{"compound": "Pt2CuAl", "space_group": "Pmmm", "method": "r2SCAN+SOC", "density of states within about 0.4 eV of the Fermi energy [states/eV per atom]": 0.241}
{"compound": "CaF2", "space_group": "Fm-3m", "system": "W substituting for Ca, 1 in 8", "experiment": "undoped CaF2 (fluorite, Fm-3m): band gap = 12.2 eV (low temperature)", "method": "evGW0@r2SCAN", "calculated widest band gap in the vicinity of the Fermi level [eV]": 4.870, "calculated HOMO-LUMO gap [eV]": 3.710}
{"compound": "La7YO12", "space_group": "Pm", "method": "r2SCAN", "formation energy per atom [eV/atom]": -3.68}
{"compound": "In4NAs2Sb", "space_group": "R3m", "system": "neutral H interstitial, 32-atom cell, from the pure elements", "method": "LDA", "remark": "doubtful: it includes the strain energy of another functional's geometry", "energy of formation [eV]": -1.96}
{"compound": "monoclinic Ge₃S₂I₂", "space_group": "C2/m", "system": "freestanding sheet, 2L", "method": "HSE06", "calculated band gap [eV]": 1.55}
{"compound": "GaAlSb2", "space_group": "I-42d", "system": "B substituting for Al, 1 in 10", "method": "PBEsol", "substitutional energy [eV]": 1.65}
{"compound": "monoclinic Mg₅RhCu", "space_group": "C2/m", "method": "HSE06", "density of states within about 0.4 eV of the Fermi energy [states/eV per atom]": 0.338}
{"compound": "triclinic TaSnPtS₆", "space_group": "P1", "method": "rVV10", "remark": "doubtful: it relaxed to a cell whose proportions differ from the given one's by over 8%", "density of states within about 0.4 eV of the Fermi energy [states/eV per atom]": 0.313}